{"compound": "W2C", "space_group": "P-31m", "system": "H trapped at a vacancy of C, the lowest of the inequivalent C sites, H next to 6 W", "method": "r2SCAN+rVV10 on rescaled r2SCAN geometries", "remark": "not checked against measurements", "interstitial H–vacancy binding energy without zero-point correction (positive = attractive) [eV]": 0.50, "zero-point-corrected vacancy binding energy E_bind of interstitial H (ZPE from r2SCAN, positive when binding is favorable) [eV]": 0.45}